Calculated properties

hybrid DFT (HSE06) run on Cd3Se2Te (P2/m, monoclinic) finished: calculated band gap = 0.00 eV
PET-OMat-S+D3(BJ) (machine-learned potential) run on CH2As4 (P1, triclinic) (remark: doubtful: it relaxed to a cell whose proportions differ from the given one's by over 8%) finished: shear modulus (Hill average) = 12.28 GPa, Young's modulus (Hill average) = 29.57 GPa, Poisson's ratio (Hill average) = 0.204
DFT (r2SCAN) run on Al2SSe2 (Cc, monoclinic), +1% [001] uniaxial strain, lateral dimensions fixed finished: hole mass (harmonic mean over directions) = 1.713 m_e, energy relative to the unstrained cell = 0.608 meV/atom, uniaxial stress, positive in tension = 0.850 GPa
DFT (r2SCAN) run on Y3SiN (Cmcm), -1% biaxial strain in the (001) plane finished: lattice constant a = 3.680 Å, lattice constant b = 12.07 Å, lattice constant c = 9.328 Å, density = 4.952 g/cm³, mean distance to the nearest neighbour = 2.537 Å, shortest distance from Y to its first shell of neighbours = 2.433 Å
DFT (PBEsol) run on cobalt monoboride (CoB) (Pnma, orthorhombic), under +3% shear between [100] and [010] (remark: doubtful: the average over energy may be far from the value at the Fermi level itself, and can even change the other way) finished: density of states within about 0.2 eV of the Fermi level = 0.189 states/eV per atom
DFT (PBEsol) run on HfO2 (Pbcn), +1.5% uniaxial strain along [001], other dimensions held finished: mean electron mass = 0.97 m_e
DFT (PBEsol) run on strontium digallide (SrGa2) (P6/mmm, hexagonal), +4.5% axial strain in the [1-100] direction (remark: without LO-TO splitting) finished: top optical phonon = 216 cm-1
DFT (r2SCAN) run on BaCuMnTe3 (P2_1/m, monoclinic), constrained to the BaCuMnSe3 lattice (remark: doubtful: the run may have ended in a false, metastable or unconverged electronic or spin state) finished: net moment = 0.65 μB/atom
SevenNet-l3i5 (machine-learned potential) run on Rb2Sn2PBi (P3m1, trigonal) finished: volume = 37.1 Å³/atom
hybrid DFT (HSE06) run on Lu2Cu2S5 (P42/m) finished: volume = 19.6 Å³/atom
MACE-MPA-0 (machine-learned potential) run on V3Cr4 (R-3) finished: volume = 12.4 Å³/atom
MACE-MPA-0 (machine-learned potential) run on SrRh2SiGe (Cm, monoclinic) finished: volume = 19.1 Å³/atom
MACE-MPA-0 (machine-learned potential) run on Sc2CuGa2 (Amm2, orthorhombic) finished: energy of formation = -0.52 eV/atom
hybrid DFT (HSE06) run on BaIn6Si2 (P4/mmm) finished: energy of formation = -0.07 eV/atom
DFT (r2SCAN) run on Mo4IrRhCu2 (P4/mmm, tetragonal), (001) plane strained biaxially by -4.5% finished: calculated band gap = 0.00 eV
rMS-RPBEl run on Cu8Al (I4/mmm, tetragonal) finished: density of states within about 0.2 eV of the Fermi level = 0.325 states/eV per atom
GFN1-xTB (tight binding) run on Ga2Al4P5As (Cm, monoclinic), (001) biaxial strain, ε∥ = +3%, ε⊥ = 0 finished: energy relative to the unstrained cell = 18.02 meV/atom, mean in-plane stress, positive in tension = 4.139 GPa
DFT (r2SCAN) run on CaSn4Se5 (R-3m, rhombohedral), under +2.4% shear between [0001] and [11-20] finished: energy relative to the unstrained cell = 2.241 meV/atom, shear stress = 1.094 GPa
DFT (r2SCAN) run on BeAg2GeS4 (I-4, tetragonal) finished: median energy of the optical transitions = 5.999 eV
TM run on MgHg5S2Te4 (P3m1, trigonal) finished: energy of formation = -0.18 eV/atom
mBJ run on Ba3MgTa2S9 (P-3m1, trigonal) finished: mean electron mass = 0.37 m_e
DFT (PBEsol) run on Zr2FeIr2CoAl2 (P-4m2), +1.5% uniaxial strain along [001] finished: lattice constant a = 4.330 Å, lattice constant c = 6.265 Å, density = 10.40 g/cm³, mean distance to the nearest neighbour = 2.671 Å, shortest distance from Fe to its first shell of neighbours = 2.670 Å, longest distance from Fe to its first shell of neighbours = 2.671 Å
DFT (r2SCAN) run on V6PdGa (Pm-3, cubic) finished: volume = 13.6 Å³/atom
MACE-MPA-0 (machine-learned potential) run on CoNi5 (Cmmm, orthorhombic) finished: energy of formation = 0.00 eV/atom